Simulation summary

Q: What does r2SCAN+rVV10 give for the (11-20) facet of Ag3InS6Sb2 (space group #146)?
A: The surface energy per unit area is 0.49 J/m2.

Q: What does r2SCAN+rVV10 give for the (011) facet of C2CsO4Rb (space group #62)?
A: The surface energy per unit area is 0.35 J/m2.

Q: What does DFT (r2SCAN) give for the (221) surface of Ba8Zn4TaW3O24 (space group Pm-3m)?
A: The surface energy per unit area is 1.06 J/m2.

Q: What does DFT (r2SCAN) give for the (01-1) facet of Bi12O28ReRhTa2 (space group #1)?
A: The surface energy per unit area is 0.62 J/m2.